SrNiSeO6 (P312, no. 149); HSE (remark: doubtful); hole eff. mass (directional harmonic avg.): 3.451 m0
Pt2CdZn (P4/mmm, no. 123); HSE (remark: doubtful: it includes the strain energy of another functional's geometry); enthalpy of formation: -0.6 eV per atom
h-TiAl2; r²SCAN; DOS within ~0.2 eV of E_F: 0.404 states/eV per atom
CuGeAsTe (R3m, no. 160); vdW-DF-cx; average volume per atom: 25 Å3/atom
NbW3RuC5 (P3m1); rSCAN (remark: doubtful: it includes the strain energy of another functional's geometry); enthalpy of formation: -0.1 eV per atom
CoPt2Cu (C2/m, no. 12); HSE; net magnetization: 0.6 μ_B/atom
ZrOsGa (P-62m, no. 189); r²SCAN; average volume per atom: 16 Å3/atom
Li4Sr3SnPbN6 (Cm, no. 8); GGA-PBEsol; electron effective mass: 0.22 m0
Nb2PdC (R-3m); r²SCAN (remark: without LO-TO splitting); ω_max(Γ): 644 cm-1
Cu2Au2Ag (C2/c, no. 15); PET-OMat-S (machine-learned potential) (remark: without LO-TO splitting); ω_max(Γ): 196 cm-1
Y3AuZn2 (P-3m1, no. 164); r²SCAN; phonon-induced electrical resistivity parallel to the basal plane at room temperature: 46.48 μΩ·cm; ρ_ph(300 K) along c: 67.93 μΩ·cm; electron-phonon coupling parameter: 0.589; electronic mean free path at room temperature: 3.275 nm
Ni2RhAl (P4/mmm, no. 123); r2SCAN+SOC; computed electronic band gap: 0.0 eV
Zn5S2SeTe2 (I-4m2, no. 119); HSE; computed electronic band gap: 2.0 eV
ScAl3N4 (P3m1); GGA-PBEsol; average volume per atom: 11 Å3/atom
AgBiSCl2 (Cmcm); TM; computed minimum direct band gap: 1.119 eV
SrPb2O2I2 (C2/m, no. 12), biaxially strained by +3% in the (001) plane; optB88-vdW; elastic strain energy: 9.536 meV/atom; average in-plane normal stress (+ tensile, − compressive): 1.641 GPa